First-principles data

## thermal ALD of Ru on Ru(0001) from Ru(C2H5)Cp(CO)2, then N2O, doses: 10 Pa for 2 s then 100 Pa for 10 s, with 5 s purges
a mean-field microkinetic model on optB88-vdW//rev-vdW-DF2 (worse than guessing on published processes) results
remark: this model missed its lab check; the model has no sink for the precursor's carbon, so any that stays limits growth; no growth of Ru, with solid C favoured; that may be false, as this functional puts deposition too far uphill
net growth per cycle of ruthenium at a deposition temperature of 100 °C: 0.00 atoms/nm²
net growth per cycle of ruthenium at a deposition temperature of 200 °C: 0.00 atoms/nm²